Calculated properties

compound & space group & method & average volume per atom [Å^3/atom] \\
\hline
MnAl & Pm-3m & LAK & 14.4 \\